ScCd3AlO6 (R3m), at 12 GPa
functional: HSE06
volumetric change: -7.206 %

Ag2CaBaTe2F2 (P4mm), at 3 GPa
functional: r2SCAN
volumetric change: -5.111 %

Al4PAs3 (R3m), at 6 GPa
functional: r2SCAN
volumetric change: -6.348 %

BSe (R-3m), at 1 GPa
functional: r2SCAN+D3(BJ)
volumetric change: -2.680 %